Calculated properties

Within DFT-r2SCAN, the O₂ interstitial in amorphous InGaZnO₄ (site by a void, relaxed structure for q = 0: triplet O₂, r(O–Zn) = 2.46 Å at one end, no O–metal bond at the other) (remark: a learned potential made the glass; not checked against measurements, and a related check on crystals missed; one site in one model) is found to have an effective Hubbard correlation energy U of the defect of 0.85 eV. a V_O centre in the near-interface region of the Al₂O₃/4H-SiC(0001) system (a-Al₂O₃/4H-SiC(0001̄) C-face, interface 2, 1.8 Å into the a-Al₂O₃, site bonded to 3 Al) was studied in HISS (remark: one site in one model; includes a wider rearrangement of the stack; not converged with the cell's size; a lower structure may be missing; the same calculation in HSE06 missed its lab check), where its defect effective U parameter centered on charge state +1 equals 0.47 eV. interstitial oxygen in amorphous indium gallium zinc oxide (In:Ga:Zn = 5:1:3) (at a site where it rests at charge 0 as a peroxide ion, with O bonded to In at 2.17 Å, In at 2.21 Å, and O bonded to Zn at 2.00 Å, Zn at 2.07 Å, Zn at 2.19 Å) was studied in DFT-HSE06 (remark: a learned potential made the glass; not checked against measurements, and a related check on crystals missed; a single hole may be bound too weakly; one site in one model), where its effective Hubbard correlation energy U of the defect equals -0.20 eV. interstitial H near the interface of Al2O3 on As-terminated In0.5Ga0.5As(001) (0.3 Å into the amorphous Al2O3 from interface 2, the lower As-terminated (001) face of In0.5Ga0.5As against Al2O3, bonded to 1 O at charge +1, bonded to 2 Al at charge -1) was studied in DFT-HSE06 (remark: one site in one model; includes a wider rearrangement of the stack; the H stays a proton, with its electrons on the stack's own atoms; its depth differs with its charge; this method missed its lab check), where its defect effective U parameter centered on charge state 0 equals -0.54 eV.